Calculations on Ga1 P1 Sc2 in Cmcm, no. 63 with r2SCAN yield a V/N of 19.5 Å^3/atom.
Calculations on AgGaSe$_2$ (silver selenogallate) in I$\bar{4}$2d, no. 122 (temperature: 300) with Boltzmann equation in PET-MAD, on a structure that the potential relaxed and DFT didn't yield a wave-like tunneling fraction of κ$_L$ at 300 K from the Boltzmann transport equation with a machine learning potential of 13.12 %, a fractional four-phonon scattering rate Γ$_4$/Γ$_{tot}$ of heat-carrying phonons at 300 K from the Boltzmann transport equation (BTE) using an ML interatomic potential of 28.9 %, a phonon mean free path at 50% cumulative lattice thermal conductivity at 300 K (BTE, machine-learning potential) of 10.5 nm, a MLIP lattice thermal conductivity in the a direction at 300 K from the phonon BTE of 0.97 W/(m·K), a lattice thermal conductivity along the b axis at 300 K from the Boltzmann transport equation with a machine-learning potential of 0.97 W/(m·K) and a c-axis phonon thermal conductivity κ$_{ph}$ at T = 300 K (Boltzmann transport equation, MLFF) of 0.79 W/(m·K). When it is measured, the thermal conductivity is 1.1 W/(m K) (single crystal, in the basal plane) and the thermal conductivity is 1 W/(m K) (single crystal, along c).
With HSE06 with spin-orbit coupling, we obtain for P$_4$O$_6$ (phosphorus(III) oxide) in P2$_1$/m, no. 11 a ΔE$_{valley}$ (VBM, HSE06) of 0.000 meV, a relative weight of the Rashba component in the HSE06 conduction-band-edge spin texture of 0.00 % and a Rashba character of the spin texture around the valence band maximum in HSE06 of 0.00 %.
With r2SCAN+U, we obtain for Co1 Mg2 O8 V2 in Cmce, no. 64 a V/N of 11.0 Å^3/atom.